Simulation summary

1. SiGe in Pmma, -1% biaxial strain in the (010) plane: PBEsol lattice parameter a 3.888 Å, b-axis length 3.957 Å, unit cell dimension c 5.492 Å, mass density 3.958 g/cm³, mean NN distance 2.376 Å, shortest Ge nearest-neighbour distance 2.401 Å
2. MgZnO2 in P3m1, +3.6% biaxial strain in the (0001) plane: PBE lattice parameter a 3.416 Å, unit cell dimension c 9.939 Å, mass density 4.024 g/cm³, mean NN distance 2.022 Å, shortest Zn nearest-neighbour distance 2.026 Å, first-shell Zn bond distance (max.) 2.045 Å